Calculated properties

When Nb in Im-3m, No. 229 (+5.4% shear strain between [110] and [001]) is calculated with PBEsol, the DOS near E_F (about ±0.2 eV) is 1.501 states/eV per atom and the average v_F is 5.623 10⁵ m/s.